When Ca3ScAu4 intermetallic [P4/mmm, tetragonal] is calculated with r2SCAN (remark: metallic, and in good metals electrons carry most of the heat), the ratio of bulk modulus to shear modulus is 2.68, the longitudinal wave velocity is 3.34 km s⁻¹, the transverse elastic wave velocity vt is 1.67 km s⁻¹, the average acoustic velocity is 1.87 km s⁻¹, the TD is 198 K and the glass limit of κ_lat is 0.47 W/(m K). We ran r2SCAN on HfRh2P2 (hafnium rhodium phosphide) [P-3m1, trigonal] (remark: metallic, and in good metals electrons carry most of the heat) and found that its ratio of bulk modulus to shear modulus is 2.56, its longitudinal wave velocity is 5.54 km s⁻¹, its transverse elastic wave velocity vt is 2.81 km s⁻¹, its average acoustic velocity is 3.15 km s⁻¹, its TD is 376 K and its glass limit of κ_lat is 1.0 W/(m K). We ran r2SCAN on Nb2RuIr intermetallic [P4/mmm, tetragonal] (remark: metallic, and in good metals electrons carry most of the heat) and found that its ratio of bulk modulus to shear modulus is 3.78, its longitudinal wave velocity is 5.27 km s⁻¹, its transverse elastic wave velocity vt is 2.33 km s⁻¹, its average acoustic velocity is 2.63 km s⁻¹, its TD is 312 K and its glass limit of κ_lat is 0.88 W/(m K). We ran r2SCAN on La2Rh2Al3 [C2/m] (remark: metallic, and in good metals electrons carry most of the heat) and found that its ratio of bulk modulus to shear modulus is 2.51, its longitudinal wave velocity is 4.65 km s⁻¹, its transverse elastic wave velocity vt is 2.37 km s⁻¹, its average acoustic velocity is 2.66 km s⁻¹, its TD is 287 K and its glass limit of κ_lat is 0.69 W/(m K). When Sr6Bi2PN [P21/c, monoclinic] is calculated with r2SCAN+rVV10, the ratio of bulk modulus to shear modulus is 1.70, the longitudinal wave velocity is 3.78 km s⁻¹, the transverse elastic wave velocity vt is 2.17 km s⁻¹, the average acoustic velocity is 2.41 km s⁻¹, the TD is 225 K and the glass limit of κ_lat is 0.44 W/(m K). We ran r2SCAN+rVV10 on AgGaCl4 (silver gallium chloride) [I-4, tetragonal] and found that its ratio of bulk modulus to shear modulus is 4.46, its longitudinal wave velocity is 2.28 km s⁻¹, its transverse elastic wave velocity vt is 0.95 km s⁻¹, its average acoustic velocity is 1.07 km s⁻¹, its TD is 107 K and its glass limit of κ_lat is 0.26 W/(m K). When Sc2MgPt [P4/mmm] is calculated with r2SCAN (remark: metallic, and in good metals electrons carry most of the heat), the ratio of bulk modulus to shear modulus is 1.93, the longitudinal wave velocity is 4.51 km s⁻¹, the transverse elastic wave velocity vt is 2.49 km s⁻¹, the average acoustic velocity is 2.78 km s⁻¹, the TD is 304 K and the glass limit of κ_lat is 0.71 W/(m K). We ran r2SCAN on TaCoRhIr intermetallic [Pmmm, orthorhombic] (remark: metallic, and in good metals electrons carry most of the heat) and found that its ratio of bulk modulus to shear modulus is 1.88, its longitudinal wave velocity is 5.34 km s⁻¹, its transverse elastic wave velocity vt is 2.98 km s⁻¹, its average acoustic velocity is 3.32 km s⁻¹, its TD is 410 K and its glass limit of κ_lat is 1.1 W/(m K).